First-principles data

formula & system & theory & remark & energy required to remove 2 H as free atoms, with the charge staying at +1 [eV] \\
\hline
a Si vacancy with added 2 H near the interface of Si4O5N2 on Si(001) & 1.0 Å into the Si from interface 1 & HISS & one site in one model; not checked against measurements & 5.83 \\